r2SCAN+rVV10 run on HgCN₂ [P2₁/c, no. 14], +2.4% axial strain in the [001] direction finished: wavenumber of the lowest-lying optical phonon at the Brillouin zone centre (negative if imaginary) = 31.73 cm^-1
DFT (r2SCAN) run on CdZnSn2As4 [I-4], at 6 GPa finished: relative volume change = -8.078 %
MACE-MPA-0 (machine-learned potential) run on GaScInN₃ [P2/m, no. 10] finished: formation energy per atom = -0.51 eV atom⁻¹
OFR2 run on CrTiCN [R3m, no. 160], P = 7.5 GPa finished: calculated energy band gap = 0.00 eV
DFT (r2SCAN) run on In2Ga2As3Sb [P3m1], +1.6% uniaxial strain along [1-100] finished: energy difference ΔE with respect to the unstrained lattice = 1.549 meV per atom, σ (uniaxial, tension positive) = 1.225 GPa
hybrid DFT (HSE06) run on BaPbWO6 [P312], at 6 GPa finished: calculated minimum direct band gap = 2.745 eV
DFT (r2SCAN) run on Ta₂Zr₂GeSi [P4mm, no. 99] finished: wavenumber of the lowest-lying optical phonon at the Brillouin zone centre (negative if imaginary) = 45.01 cm^-1
hybrid DFT (HSE06) run on CdHg₂ZnS₄ [Cm, no. 8], -0.5% axial strain in the [100] direction finished: calculated minimum direct band gap = 1.337 eV, energy difference ΔE with respect to the unstrained lattice = 0.146 meV per atom, σ (uniaxial, tension positive) = -0.382 GPa
DFT (r2SCAN) run on SrThBr₆ [R3̄, no. 148], (0001) biaxial strain, ε = +2% finished: lattice parameter along the a axis = 7.352 Å, c = 19.95 Å, mass density = 4.262 g cm⁻³, mean distance to the closest neighbouring atom = 2.879 Å, shortest Th–neighbor distance in the first coordination shell = 2.851 Å, longest Th bond length in the first coordination shell = 2.851 Å
rev-vdW-DF2 run on ZrInAl2 [I-4m2] finished: density of states within about 0.2 eV of the Fermi energy = 0.332 states/eV per atom, mean Fermi speed = 6.314 10⁵ m/s
PET-OMAD-S (machine-learned potential) run on Ti₅Pd [P4/mmm, no. 123] (remark: doubtful: it relaxed to a cell whose proportions differ from the given one's by over 8%; without LO-TO splitting) finished: highest phonon wavenumber at q = 0 (without LO–TO splitting) = 277 cm^-1
DFT (r2SCAN) run on HgBe₄S₅ [I4̄m2, no. 119], -3% axial strain in the [110] direction finished: wavenumber of the lowest-lying optical phonon at the Brillouin zone centre (negative if imaginary) = 21.31 cm^-1, average electronic part of the relative permittivity = 5.705, polarization-averaged long-wavelength refractive index = 2.388
DFT (PBEsol) run on LaZn₃Si [I4mm, no. 107] finished: wavenumber of the lowest-lying optical phonon at the Brillouin zone centre (negative if imaginary) = 92.27 cm^-1, phonon-limited basal-plane resistivity at 300 K = 19.44 μΩ·cm, phonon-limited resistivity along the c axis at 300 K = 46.80 μΩ·cm, λep = 0.298, conduction-electron mean free path at 300 K = 10.20 nm
hybrid DFT (HSE06) run on NbSnSSe₃ [P3m1, no. 156] finished: calculated energy band gap = 0.00 eV
SG4 run on Mg₂SiGeAs₄ [I4̄, no. 82] finished: elastic modulus C13 = 52.13 GPa, elastic modulus C33 = 64.56 GPa, elastic modulus C44 = 37.17 GPa, polycrystalline Poisson's ratio ν (Hill average) = 0.324, vL (polycrystal) = 4.864 km s⁻¹, polycrystalline transverse sound velocity = 2.483 km s⁻¹
DFT (r2SCAN) run on TiCuSi₂ [P4/nmm, no. 129] finished: calculated energy band gap = 0.00 eV
MACE-MPA-0 (machine-learned potential) run on Pd2Si [P4/nmm] finished: bulk modulus = 166 GPa
HSE06+D3 run on HfZrS₄ [P2/m, no. 10], -2% axial strain in the [010] direction finished: average volume per atom = 22.9 Å³/atom
DFT (r2SCAN) run on ScGaN₂ [Pmn2₁, no. 31] finished: mass density = 4.609 g cm⁻³, mean distance to the closest neighbouring atom = 1.990 Å, lattice parameter along the a axis = 3.309 Å, unit-cell edge length b = 6.707 Å, c = 4.633 Å, mean bond length between the Ga site and its 4 nearest neighbours = 1.974 Å
DFT (r2SCAN) run on C40 TaSi₂ [P6₄22, no. 181] (remark: without LO-TO splitting) finished: highest phonon wavenumber at q = 0 (without LO–TO splitting) = 412 cm^-1
PBEsol+DMFT run on MoFe₅ [C2/m, no. 12] finished: calculated energy band gap = 0.00 eV
AM05 run on Ba₂OPo [P4/nmm, no. 129] finished: CBM effective mass = 0.35 m_e
HISS run on HfAuCuAl [F4̄3m, no. 216] finished: bulk modulus = 151 GPa
DFT-LDA run on HfTeSe₂S₂ [P1̄, no. 2] finished: harmonic average of the effective mass of holes over crystal directions = 0.144 m_e